DFT results

Compound, System, Functional, Remark, Result
"Mg-doped t-ZrO2 (P42/nmc) with 3.12% cation substitution, 1.56% charge-compensating and 3.12% uncompensated O vacancies per O site", "relaxed lattice parameters and positions (zero stress), one Zr31MgO61 SQS, no configurational averaging", GGA-PBEsol, not checked against measurements, calculated band gap (counting any defect levels) 0.78 eV
antipolar Pbca-Hf0.75Zr0.25O2 with 12.5% of the host cations replaced by yttrium and 3.12% of the oxygen sites left vacant to compensate, "relaxed lattice parameters and positions (zero stress), one Hf21Zr7Y4O62 SQS, no configurational averaging", HSE06 on r2SCAN+rVV10 geometries, not checked against measurements, calculated band gap (counting any defect levels) 5.40 eV
wurtzite AlN co-doped with Mg (25% of cation sites) and W (8.33% of cation sites), "relaxed lattice parameters and positions (zero stress), one Al32Mg12W4N48 SQS, no configurational averaging", HSE06 on r2SCAN+rVV10 geometries, this method missed its lab check, calculated band gap (counting any defect levels) 1.40 eV
wurtzite AlN co-doped with Sr (25% of cation sites) and Zr (25% of cation sites), "no applied stress, one quasirandom Al24Sr12Zr12N48 supercell, lowest-energy route found for polarity inversion of 48 f.u., path unconstrained", HSE06 on r2SCAN+rVV10 geometries, -, calculated band gap (at the transition state) 2.63 eV
polar Pca2₁ phase of HfO2 with 6.25 cat.% Er and compensating vacancies on 1.56% of O sites, "(001) film, -2% biaxial strain, Hf30Er2O63 SQS cell, homogeneous polarization switching with polar and spacer layers interchanged", HSE06 on r2SCAN+rVV10 geometries, 4f levels left out, calculated band gap (at the transition state) 5.34 eV
polar Pca2₁ phase of Hf0.5Zr0.5O2 with 6.25 cat.% Er and compensating vacancies on 1.56% of O sites, "(001) film, +2% biaxial strain, Hf15Zr15Er2O63 SQS cell, homogeneous polarization switching with polar and spacer layers interchanged", HSE06 on r2SCAN+rVV10 geometries, 4f levels left out, calculated band gap (at the transition state) 4.93 eV
monoclinic (P21/c) Hf0.5Zr0.5O2 with Eu on 12.5% of the cation sites and compensating vacancies on 3.12% of the O sites, "stress-free, one quasi-random Hf14Zr14Eu4O62 cell", LDA, not checked against measurements; 4f levels left out, calculated band gap (counting any defect levels) 3.60 eV
layered hexagonal (held flat) ZnO with Be on 25% of the cation sites, "clamped to the wurtzite phase's (0001) plane at -1% biaxial strain, one quasi-random Zn36Be12O48 cell", HSE06 on r2SCAN+rVV10 geometries, this method missed its lab check, calculated band gap (counting any defect levels) 3.44 eV
perovskite BaTiO3 with 1 substitutional Sc_Ti and 1 interstitial H in 8 formula units, "lowest-energy config. found, stress σ = 0, s.g. P1", GGA-PBEsol, not checked against measurements, calculated band gap 2.27 eV
monoclinic P21/c Hf0.75Zr0.25O2 with 12.5% cation-site Ga doping and 3.12% of O sites vacant for charge compensation, "relaxed lattice parameters and positions (zero stress), one Hf21Zr7Ga4O62 SQS, no configurational averaging", HSE06, not checked against measurements, calculated band gap (counting any defect levels) 5.39 eV
Ca-doped wurtzite ZnO with Ca on 25% of cation sites, "(0001)-oriented film at +2% biaxial strain, single Zn36Ca12O48 special quasirandom structure", LDA, the same calculation in HSE06 missed its lab check, calculated band gap (counting any defect levels) 1.49 eV
"o-HfO2 (Pca2₁, polar) with 3.12% of O sites vacant and uncompensated", "(111)-oriented film under +2% in-plane biaxial strain, Hf32O62 cell, homogeneous polarization reversal in which the polar layers become spacers and the spacers become polar", HSE06 on r2SCAN+rVV10 geometries, another path to the same state is lower, calculated band gap (at the transition state) 2.34 eV